{"formula": "RuAl in the amorphous state", "case": "formed by rapid cooling of the melt", "xc": "DFT (PBEsol)", "remark": "one sample is partly crystalline; a learned potential made the glass", "typical distance from Al to the nearest Al [Å]": 2.64, "typical distance from Al to the nearest Ru [Å]": 2.48, "typical distance from Ru to the nearest Ru [Å]": 2.60}
{"formula": "Mo3Al", "sg": "No. 223", "case": "random distribution of molybdenum vacancies, Mo-site fraction 16%, overall site fraction 12.0/100", "xc": "DFT (PBEsol)", "typical distance from Al to the nearest Al [Å]": 4.03, "typical distance from Al to the nearest Mo [Å]": 2.65, "typical distance from Mo to the nearest Mo [Å]": 2.43}